Computed values

According to HISS+SOC, Bi1 Ca2 K2 Sb1 (space group P4mm) (remark: without LO-TO splitting) has a highest-frequency Γ mode without LO–TO splitting of 200 cm-1.
According to DFT (LDA), Cd1 Hg1 Mg2 S2 Se2 (space group Pmm2) (+3% biaxial strain in the (010) plane) has a volume per atom of 25.5 Å^3/atom.
According to DFT (LDA), YAuAgMg (space group F-43m) has a D(E) averaged from about 0.2 eV below to about 0.2 eV above E<sub>F</sub> of 0.654 states/eV per atom and an average v<sub>F</sub> of 5.813 10⁵ m/s.
According to PBE0, Cs1 Na1 S1 (space group P4/nmm) has a computed E<sub>gap</sub> of 4.36 eV.